DFT results

* Ga3AlN4 (Pmm2, No. 25): DFT-LDA average volume per atom 11.0 Å³/atom
* HfTi2NbN4 (Pmm2): DFT (PBEsol) (remark: without LO-TO splitting) maximum zone-center phonon frequency (no LO-TO splitting) 720 cm^-1
* BiSbAlS4Br (Cm, No. 8), biaxially strained by -1.6% in the (001) plane: DFT-LDA average volume per atom 22.1 Å³/atom
* In2Tl3I5 (C2/m, No. 12): DFT (PBEsol) bulk modulus K 18 GPa